When the reaction SiMe3(NMe2) → C5H14NSi* + H* (by C-H scission; SiMe3(NMe2) = (dimethylamino)trimethylsilane) on clean molybdenum (110) surface (1.12 nm² cell) is calculated with r²SCAN+rVV10, the q_Bader of the reacting Mo atom at the transition state is 0.21 e, the q_Bader of the reacting C atom at the transition state is -1.02 e and the q_Bader of the reacting H atom at the transition state is -0.13 e.